Calculated properties

Cr3BeSiB4 (space group No. 44) was studied in DFT-PBEsol, where its net spin moment equals 0.0 μB per atom.

Within DFT (r2SCAN), a (110)-oriented surface of Sc2TcAl (space group No. 225) is found to have a surface energy of 1.7 J/m2.

Within r²SCAN+DMFT at 600 K with a fixed double counting, CrMnSi4 (space group No. 180) (double counting: fixed, bands: r2scan, kelvin: 600) is found to have a thermoelectric power factor S²σ of the paramagnetic phase at 600 K from DMFT of 11.1 μW/(cm K²).

The (112) surface of Mo2Tc (space group I4/mmm) was studied in r²SCAN+rVV10, where its electron work function equals 4.0 eV.